Calculated properties

Compound	Space group	System	Method	Result
SrMgTe2	R-3m	-	DFT-PBEsol	calculated band-gap energy 1.61 eV
Ga7P3As3Sb	R3m	+1.2% uniaxial deformation along [0001]	DFT-r2SCAN	atomic volume 22.6 Å3/atom
Sc2Co3Ga	R-3m	-1% uniaxial deformation along [1-100]	DFT-r2SCAN	atomic volume 13.8 Å3/atom
Sc2Ru3Sn	Cmmm	-	PBEsol+DMFT	maximum dynamically screened moment of a d shell in the paramagnetic state 0.112 μB; instantaneous d-shell moment (maximum over sites) 1.432 μB; m*/m_band 1.132